DFT results

According to optB88-vdW, V3Si5Ge (No. 5) (remark: doubtful: it includes the strain energy of another functional's geometry) has an energy of mixing from VGe2 and VSi2 in the P6222 structure of 16.07 meV/atom.